Calculated properties

Formula, Space group, Case, Theory, Remark, Formation energy [eV/atom], measured
MnMo₂S₂Se₄, "P3m1, No. 156", -, DFT-LDA, not the ground state; doubtful: it includes the strain energy of another functional's geometry, -0.6, -
Be₄HgTe₅, "I-4m2, No. 119", -, DFT (r2SCAN), -, -0.4, -
Ba6SSe3Te2, C2/m, -, SCAN+rVV10, doubtful: it includes the strain energy of another functional's geometry, -2.2, -
IrMgSc₂, "P4/mmm, No. 123", -, PET-OMat-S (machine-learned potential), -, -0.6, -
CdCoCsH₆, "P312, No. 149", -, DFT-LDA, doubtful: it includes the strain energy of another functional's geometry, -0.3, -
HfSTe, R-3m, -, rev-vdW-DF2, -, -1.3, -
Pb7Se3Te4, R3m, -, MACE-MPA-0 (machine-learned potential), -, -0.5, -
LaV2B2, I4/mmm, -, PET-OMat-S (machine-learned potential), -, -0.1, -
Fe₃Pt, "P4/mmm, No. 123", -, RPA@PBEsol, doubtful: it includes the strain energy of another functional's geometry, -0.2, -
ordered Mg₀.₂₅Zn₀.₇₅Se, "P-43m, No. 215", -, WC, -, -0.8, -
LaMg₂Sr, "Fm-3m, No. 225", -, PET-OMat-S (machine-learned potential), -, -0.1, -
MoO₄Sr, "I4/mcm, No. 140", -, DFT (r2SCAN), -, -2.7, "MoO4Sr (I41/a): formation enthalpy = -370 kcal/mol, or -2.67 eV/atom (298 K)"
GeIr₂SiSr₂, "P4mm, No. 99", -, DFT (r2SCAN), -, -0.8, -
Hf₂S₈SnZr, "P1, No. 1", P1-type ordering, N12, doubtful: it includes the strain energy of another functional's geometry, -1.2, -
AuInSe₂, "R-3m, No. 166", -, PET-OMAD-S (machine-learned potential), -, -0.2, -
Ag₄Ge₂HgTe₇, "Cc, No. 9", -, optPBE-vdW, doubtful: it includes the strain energy of another functional's geometry, 0.0, -
TaAu6Sb, P4/mmm, -, WC, doubtful: it includes the strain energy of another functional's geometry, 0.1, -
Al₆AsN₅, "R3, No. 146", -, DFT (PBEsol), -, -1.1, -
AlFeGa, "Pmmm, No. 47", -, rMS-RPBEl, doubtful: it includes the strain energy of another functional's geometry, -0.2, -
Au7Al, P-1, -, PET-MAD-S 1.6 (machine-learned potential), doubtful, -0.1, -
CNb₃Pb, "Cmcm, No. 63", -, DFT (r2SCAN), -, -0.3, -
Ti5Nb, Amm2, -, DFT-LDA, doubtful: it includes the strain energy of another functional's geometry, 0.1, -
AuCd2GaS4, I-42m, -, DFT (r2SCAN), -, -0.6, -
Al₃As₆B₄N, "R3m, No. 160", -, PET-OMat-S (machine-learned potential), -, 0.2, -
BaLiTe₃Y, "Cmcm, No. 63", -, PET-OMAD-S (machine-learned potential), -, -1.5, -
B₄C₂Cu₃RhY₂, "C222, No. 21", -, MACE-MPA-0 (machine-learned potential), -, -0.4, -
Cu₂O₄S, "P2/c, No. 13", -, DFT-LDA, doubtful: it includes the strain energy of another functional's geometry, -1.0, Cu2O4S (Fddd): formation enthalpy = -179.6 kcal/mol (298 K)
Ag₆InSb, "I4/mmm, No. 139", -, OFR2, -, 0.0, -
ordered Ag₄Al₁.₅Ga₁.₅, "Pm, No. 6", "Pm-ordered, unlike-pair fraction 58%", rMS-RPBEl, doubtful: it includes the strain energy of another functional's geometry, -0.1, -
IrPt2AgAl4, Pmmm, -, MACE-MPA-0 (machine-learned potential), -, -0.7, -
Ag₂Al₅Cu₂Rh, "Cm, No. 8", -, DFT (r2SCAN), -, -0.3, -
Br₅FTi₂, "Amm2, No. 38", -, DFT (r2SCAN), doubtful: it includes the strain energy of another functional's geometry, -1.9, -